According to GGA-PBEsol, Zr2ReRh [P4/mmm] (remark: without LO-TO splitting) has a highest-frequency Γ mode without LO–TO splitting of 272 cm⁻¹.
At the SevenNet-l3i5 (machine-learned potential) level, LaBiSc2O6 [R3] (on the lattice of LaBiAl2O6) (remark: without LO-TO splitting) shows a highest-frequency Γ mode without LO–TO splitting of 877 cm⁻¹.
At the HSE06 hybrid DFT level, orthorhombic indium(III) arsenate (InAsO<sub>4</sub>) [Cmcm, orthorhombic] (remark: without LO-TO splitting) shows a highest-frequency Γ mode without LO–TO splitting of 927 cm⁻¹.
According to HSE06 hybrid DFT, hexagonal ZrPtIn [P-62m, hexagonal] (remark: without LO-TO splitting) has a highest-frequency Γ mode without LO–TO splitting of 212 cm⁻¹.
According to GGA-PBEsol, CaHe2TiF6 [Fm-3m] (on the lattice of CaHe2ZrF6) (remark: without LO-TO splitting) has a highest-frequency Γ mode without LO–TO splitting of 577 cm⁻¹.
At the GGA-PBEsol level, In3BP4 [P-4m2] (remark: without LO-TO splitting) shows a highest-frequency Γ mode without LO–TO splitting of 580 cm⁻¹.
At the r2SCAN meta-GGA level, kesterite Ag<sub>2</sub>ZnSnTe<sub>4</sub> (remark: without LO-TO splitting) shows a highest-frequency Γ mode without LO–TO splitting of 180 cm⁻¹.
At the SevenNet-0 (machine-learned potential) level, trigonal YScCu<sub>2</sub>Ga<sub>2</sub> [P-3m1, trigonal] (at 3 GPa) (remark: without LO-TO splitting) shows a highest-frequency Γ mode without LO–TO splitting of 206 cm⁻¹.
At the GGA-PBEsol level, rhombohedral Zr<sub>2</sub>Ir<sub>3</sub>Cd<sub>2</sub> [R-3m, rhombohedral] (+2.4% uniaxial strain along [1-100], other dimensions held) (remark: without LO-TO splitting) shows a highest-frequency Γ mode without LO–TO splitting of 195 cm⁻¹.
According to r2SCAN meta-GGA, trigonal NaLi<sub>2</sub>ScP<sub>2</sub> [P-3m1, trigonal] (remark: without LO-TO splitting) has a highest-frequency Γ mode without LO–TO splitting of 493 cm⁻¹.
At the GGA-PBEsol level, rhombohedral Zn<sub>2</sub>TiSnO<sub>6</sub> [R3, rhombohedral] (on the lattice of Zn2TiGeO6) (remark: without LO-TO splitting) shows a highest-frequency Γ mode without LO–TO splitting of 796 cm⁻¹.
At the r2SCAN meta-GGA level, cubic V<sub>4</sub>GeTe<sub>8</sub> [F-43m, cubic] (remark: doubtful; without LO-TO splitting) shows a highest-frequency Γ mode without LO–TO splitting of 244 cm⁻¹.